First-principles data

formula & symmetry & system & method & remark & change in the relaxed work of separation per Cr atom (its segregation energy from the crystal to the new surface, negative if it embrittles) [eV] & relative change in the relaxed work of separation (from the pure crystal's) [%] \\
\hline
Cu & Fm-3m, no. 225 & (111) cleavage through a layer of substitutional Cr on Cu sites, Cr areal density 4.52 nm⁻², i.e. 1 per 4 in-plane primitive cells, uncharged cell, interlayer spacing 2.06 Å at the cut & r2SCAN+rVV10 on r2SCAN geometries & the same calculation in r2SCAN missed its lab check & -0.09 & -1.8 \\